HSE06 predicts that L12 TiPt₃ (#221) (external pressure of 4 GPa) has a lowest optical-branch frequency at the BZ center (negative for an imaginary mode) of 106.2 cm^-1.

PBEsol gives hexagonal Nb₄ZnC₂P (#187) an E_form of -0.67 eV per atom.

HSE06 gives tetragonal Cu₃GaS₄ (#121) an atomic volume of 18.2 Å^3/atom.

PBEsol gives tetragonal LaRhGa₃ (#107) (in the unit cell of LaRhSi₃) (remark: without LO-TO splitting) a top zone-centre optical mode of 290 cm^-1.

HSE06 predicts that tetragonal ordered Mg₀.₂Zn₀.₈S₀.₂Se₀.₈ (#119) (in the unit cell of CdZn₄SSe₄) has a calculated energy band gap of 2.59 eV.

PBEsol gives tetragonal Be₄CdS₅ (#119) a static dielectric constant of 8.3.

rev-vdW-DF2 predicts that Ba4SrTe5 (R-3m) has a lowest optical-branch frequency at the BZ center (negative for an imaginary mode) of 37.51 cm^-1.

PBEsol gives cubic TaRuRhGa (#216) (remark: without LO-TO splitting) a top zone-centre optical mode of 190 cm^-1.

Experiment gives Si0.5Ge0.5 (alloy, amorphous) an optical gap of 1.43 eV (film, hydrogenated a-Si,Ge:H, about 50 at.% Ge, magnetron sputtered, Tauc plot). PBEsol gives zinc-blende Si₀.₅Ge₀.₅ a calculated energy band gap of 0.46 eV.

LDA gives rhombohedral InCrO₂ (#166) a magnetic moment of 0.72 μB/atom.

PBEsol gives tetragonal In₃P₂Bi (#119) an atomic volume of 29.1 Å^3/atom.

LDA predicts that tetragonal Na₂SrAsF (#123) (remark: without LO-TO splitting) has a top zone-centre optical mode of 318 cm^-1.

HSE06 predicts that HfMoSn2S8 (C2/m) (remark: without LO-TO splitting) has a top zone-centre optical mode of 343 cm^-1.

MACE-MPA-0 (machine-learned potential) predicts that orthorhombic MgTa₂Se₆ (#44) has an arithmetic mean of the Voigt and Reuss shear moduli of 26.02 GPa, a modulus of elasticity (Hill average) of 65.67 GPa, a Poisson's ratio (Hill) of 0.262, a speed of sound (longitudinal, polycrystalline) of 3.555 km s⁻¹, a transverse wave speed cT in a polycrystalline solid of 2.019 km s⁻¹ and a Debye temperature from elastic constants of 229.0 K.

evGW0@r²SCAN predicts that trigonal CsAgSnCl₆ (#149) (+2.25% [112̄0]/[11̄00] shear strain) has a calculated energy band gap of 4.99 eV.

r2SCAN predicts that D03 Cu₃Al (uniaxial strain ∥ [001]: +1%) (remark: without LO-TO splitting) has a top zone-centre optical mode of 301 cm^-1.

r²SCAN+D3(BJ) gives tetragonal ordered ZnSn₀.₅Si₀.₅N₂ (#82) ((001) in-plane biaxial strain of -1%) a static dielectric constant of 10.2.

r2SCAN predicts that rhombohedral ordered Hg₀.₂Mg₀.₈S₀.₂Se₀.₈ (#160) (remark: without LO-TO splitting) has a top zone-centre optical mode of 368 cm^-1.

WC predicts that AuPbSb (F-43m) (remark: doubtful) has an electronic density of states near the Fermi level (within about 0.4 eV) of 0.336 states/eV per atom.

PET-OMAD-S (machine-learned potential) gives tetragonal AuAg₂In (#123) an atomic volume of 17.8 Å^3/atom.

TPSS gives K2HfRuO6 (Fm-3m) (remark: doubtful) an atomic volume of 12.9 Å^3/atom.

r2SCAN gives tetragonal ordered In₀.₈Ga₀.₂As₀.₈Sb₀.₂ (#119) ((001) in-plane biaxial strain of -0.75%) a strain energy of 0.824 meV per atom and a direction-averaged in-plane stress σip (positive for tension) of -0.617 GPa.

WC predicts that AgCd2InS4 (I-42m) has an electron band mass of 0.10 mₑ.

Stillinger-Weber (force field) gives orthorhombic ordered HgS₀.₅Te₀.₅ (#31) (external pressure of 1.5 GPa) (remark: without LO-TO splitting) a top zone-centre optical mode of 347 cm^-1.